First-principles data

compound, symmetry, case, functional, remark, result
Al2GeS, I-42d, -, r2SCAN + SOC, -, intrinsic conductivity normalised by the relaxation time τ at 900 K 0.0016 ×10¹⁸ per Ω m s
triclinic LaCuW2O8, "P-1, triclinic", holes, r2SCAN + SOC, "The undoped crystal's own electrons and holes change the coefficient by 10 μV/K or more up to 10¹⁸ per cm³ at 900 K, and the second set's often at heavier doping and lower temperature too. Those values hang on the gap, and on giving electrons and holes the same relaxation time. r2SCAN usually makes a gap too narrow. HSE06 gives these bands a gap of 2.64 eV", S at carrier concentration 1e+18 cm⁻³ and T = 300 K 695 μV K⁻¹; S at carrier concentration 1e+19 cm⁻³ and T = 300 K 497 μV K⁻¹; S at carrier concentration 1e+20 cm⁻³ and T = 300 K 299 μV K⁻¹; S at carrier concentration 1e+21 cm⁻³ and T = 300 K 107 μV K⁻¹